* ZrAgAl (Cmcm, #63): DFT-r2SCAN volume-normalized absorption cross section of a small nanosphere in water (400–700 nm) 14 μm²/μm³, volume-normalized absorption cross section of a small nanosphere in water (700–1350 nm) 3.9 μm²/μm³
* AuAlSe₂ (P2₁/m, #11): r²SCAN+rVV10 volume-normalized absorption cross section of a small nanosphere in water (400–700 nm) 8.2 μm²/μm³, volume-normalized absorption cross section of a small nanosphere in water (700–1350 nm) 10 μm²/μm³
* Au₃SiBi (Pmn2₁, #31): DFT-r2SCAN volume-normalized absorption cross section of a small nanosphere in water (400–700 nm) 12 μm²/μm³, volume-normalized absorption cross section of a small nanosphere in water (700–1350 nm) 3.7 μm²/μm³
* Y6BiAs3Se2 (C2/m): r²SCAN+rVV10 volume-normalized absorption cross section of a small nanosphere in water (400–700 nm) 9.9 μm²/μm³, volume-normalized absorption cross section of a small nanosphere in water (700–1350 nm) 15 μm²/μm³
* Sc₃Ag₄Al₄ (Immm, #71): DFT-r2SCAN volume-normalized absorption cross section of a small nanosphere in water (400–700 nm) 21 μm²/μm³, volume-normalized absorption cross section of a small nanosphere in water (700–1350 nm) 5.8 μm²/μm³
* Pt₂IrSe₆ (C2/m, #12): r²SCAN+rVV10 volume-normalized absorption cross section of a small nanosphere in water (400–700 nm) 12 μm²/μm³, volume-normalized absorption cross section of a small nanosphere in water (700–1350 nm) 5.3 μm²/μm³
* Ta₅Nb₄Al (C2/m, #12): DFT-r2SCAN volume-normalized absorption cross section of a small nanosphere in water (400–700 nm) 15 μm²/μm³, volume-normalized absorption cross section of a small nanosphere in water (700–1350 nm) 3.0 μm²/μm³
* Rh2AgSn4 (R-3m): DFT-r2SCAN volume-normalized absorption cross section of a small nanosphere in water (400–700 nm) 17 μm²/μm³, volume-normalized absorption cross section of a small nanosphere in water (700–1350 nm) 5.5 μm²/μm³